Calculated properties

| Crystal | Symmetry | Method | Elastic constant C24 [GPa] | Elastic constant C25 [GPa] | Elastic constant C26 [GPa] | Elastic constant C34 [GPa] | Elastic constant C35 [GPa] | Elastic constant C36 [GPa] |
|---|---|---|---|---|---|---|---|---|
| Y11Nb3O24 | P1 | r2SCAN meta-GGA | -7.6 | -3.2 | 3.3 | -16.6 | 13.3 | -0.7 |